Computed values

With HSE06-D3(BJ)//r2SCAN+rVV10, we obtain for a neutral S atom on Si's site in clean Si(001)-2×1, with its top layer of Sb (2.36 nm² cell) (remark: r2SCAN+rVV10 missed its lab check; includes a rearrangement of the surface; may include the trapping of the dopant's carrier) a third-layer segregation energy between the dimer rows, referenced to the ninth layer, negative if favourable of -0.25 eV and a segregation energy from the ninth to the third atomic layer (under a dimer row), negative if favourable of -0.38 eV.